α-cristobalite SiO₂(101) slab bearing 4.9 single silanols (≡Si-OH) per square nanometer of surface, band of the O-H stretch of hydrogen-bonded OH bonded to Si (one mode per cell) at the reacting site after the step O-MoCl3(OH)* + H2O → O-MoCl2(OH)2* + HCl (earlier: MoCl5 binds at O-H and loses Cl as HCl, then H2O replaces the grafted group's Cl with OH, releasing HCl), 1.6 nm² surface cell
functional: r2SCAN+rVV10
remark: such values missed their lab check in r2SCAN+rVV10; the product may have lower forms; rough for a hydrogen-bonded group
anharmonic wavenumber (Morse estimate): 3343 cm-1

β-Si₃N₄(0001) covered with NH₂ (6.0 nm⁻²) and NH (6.0 nm⁻²), band of the symmetric N-H stretch of weakly hydrogen-bonded NH2 bonded to Hf and Si (one mode per cell) at the reacting site before the step N-HfCl2(NH2)* + NH3 → N-HfCl(NH2)2* + HCl (earlier: HfCl4 binds at N-H and loses Cl as HCl, then NH3 replaces the grafted group's Cl with NH2, releasing HCl), 1.5 nm² surface cell
functional: r2SCAN+rVV10
remark: such values missed their lab check in r2SCAN+rVV10; rough for a hydrogen-bonded group
anharmonic wavenumber (Morse estimate): 3325 cm-1